Computed values

| Crystal | System | Method | Remark | net growth per cycle (GPC) of Ru at 100 °C [atoms/nm²] | net growth per cycle (GPC) of Ru at 200 °C [atoms/nm²] |
|---|---|---|---|---|---|
| thermal ALD of Ru on Ru(0001) from Ru(CH2CHCH2)2(cod), then NH3, then H2 | doses: 10 Pa for 2 s then 100 Pa for 10 s then 100 Pa for 10 s, with 5 s purges, cod: 1,5-cyclooctadiene | a mean-field microkinetic model on r²SCAN+rVV10//rev-vdW-DF2 (worse than guessing on published processes) | this model missed its lab check; the model has no sink for the precursor's carbon, so any that stays limits growth; no growth of Ru, with solid C favoured; that may be false, as this functional puts deposition too far uphill | 0.00 | 0.00 |